First-principles data

compound & space group & theory & remark & formation energy from the elements [eV/atom] & observed \\
\hline
YZrCu2Al2 & P-6m2 & DFT-HSE06 & - & -0.44 & - \\
BaMgAu$_{2}$Zn & I$\bar{4}$m2 & DFT-HSE06 & - & -0.54 & - \\
TeO$_{3}$ & Pnna & DFT-r2SCAN & doubtful: two programs disagree under PBEsol & -0.97 & TeO3 (R-3c): formation enthalpy = -352 kJ/mol \\
Ca$_{2}$PdZn$_{2}$ & Immm & PET-OMat-S (machine-learned potential) & - & -0.49 & - \\
AlGa2PBi2 & I-4m2 & DFT-HSE06 & doubtful: it includes the strain energy of another functional's geometry & -0.10 & - \\
Ag$_{2}$SnH$_{6}$ & P$\bar{3}$m1 & r2SCAN+SOC & - & 0.46 & - \\
BiTaO$_{4}$ & C2/c & SevenNet-0 (machine-learned potential) & - & -2.25 & - \\
ZnAs2 & I4122 & WC & doubtful: it includes the strain energy of another functional's geometry & -0.05 & ZnAs2 (P21/c): formation enthalpy = -7.6 kcal/mol (298 K) \\
ScTi3Ag4 & I4mm & MACE-MPA-0 (machine-learned potential) & - & -0.06 & - \\
LiAgF$_{2}$ & P6$_{3}$/mmc & r2SCAN+D4 & - & -2.16 & - \\
Ge$_{3}$C & P3m1 & DFT (LDA) & - & 0.59 & - \\
ScMo2B6 & P6/mmm & DFT-PBEsol & - & -0.64 & - \\
HfSi$_{2}$GeS$_{8}$ & Cmm2 & DFT (LDA) & doubtful: it includes the strain energy of another functional's geometry & -0.71 & - \\
SrAuAg & P-6m2 & DFT-HSE06 & doubtful: it includes the strain energy of another functional's geometry & -0.49 & - \\
TaNi$_{2}$B$_{4}$ & Immm & rVV10 & doubtful: it includes the strain energy of another functional's geometry & -0.35 & - \\
Mo4Ir3Pt & Cmm2 & DFT-PBEsol & - & -0.36 & - \\
Ti3S2Se4 & P3m1 & rVV10 & - & -1.21 & - \\
AgGeSb & P2$_{1}$3 & DFT-r2SCAN & - & 0.31 & - \\
Ge$_{2}$Sc$_{2}$Se$_{5}$ & R3m & rVV10 & - & -1.02 & - \\
VTaNbC$_{3}$ & Imm2 & PET-OMat-S (machine-learned potential) & - & -0.51 & - \\
CuIn$_{2}$PSe$_{2}$ & I$\bar{4}$m2 & DFT-HSE06 & - & -0.51 & - \\
VWCN & P3m1 & DFT-r2SCAN & - & -0.67 & - \\
Ni5Ge & Cmmm & DFT-r2SCAN & - & -0.13 & - \\
V$_{4}$GaSn & P4/mmm & DFT-HSE06 & - & -0.22 & - \\